Formula	System	Theory	Closest C-Ru approach [angstrom]	Bader charge on the carbon solute [e]	Voronoi volume of the C solute [Å^3]
interstitial C at the asymmetric 70° grain boundary (10 -6 -4 1)/(8 -6 -2 -9) in hcp Ru	site ranked 9 of 94 from the most stable by a learned potential, 0.99 solute atoms per nm²	r²SCAN	2.00	-0.80	10.1